Formula & Symmetry & Case & Functional & Result \\
\hline
Co$_{3}$Y$_{2}$Si & R-3m & (11-23) face, no spin & PBEsol & surface energy 1.7 J m⁻² \\
WZr$_{3}$N$_{6}$ & Cmc2$_{1}$ & - & r2SCAN, averaged at 300 K, over all directions & average hole effective mass 2.08 m_0 \\
Ga$_{3}$CuAs$_{2}$Se$_{2}$ & P-4m2 & - & HSE06+D3 & net magnetic moment μ 0.0 Bohr magnetons per atom \\
Al$_{2}$Sr$_{2}$O$_{5}$ & Ima2 & $\mathrm{Sb_{Al}}$ center & r2SCAN, against HSE06's band edges & depth of the donor charge transition level from the CBM 2.23 eV; acceptor CTL w.r.t. VBM 3.86 eV; min(E$_{T}$ − E$_{V}$, E$_{C}$ − E$_{T}$) for the deepest defect level 2.23 eV \\
MgCu$_{2}$GeSe$_{4}$ & I-4 & (211) face & r²SCAN & surface energy 0.5 J m⁻² \\
Pd$_{3}$Li & Pm-3m & (111) face & the study of adsorption in BEEF-vdW (on RPBE's structures) & σ$_{BEEF}$-vdW(ΔE$_{ads}$(H)) 0.11 eV; σ$_{BEEF}$-vdW(ΔE$_{ads}$(S)) 0.20 eV; spread of the difference between the H* and S* binding energies across the BEEF-vdW ensemble 0.12 eV \\
Sn$_{2}$ZnCdCu$_{4}$S$_{8}$ & P-42m & - & r²SCAN & shear elastic modulus 28 GPa; tensile modulus 75 GPa \\
Hf$_{3}$Sb & I-4 & - & r2SCAN+rVV10 & net magnetic moment μ 0.0 Bohr magnetons per atom \\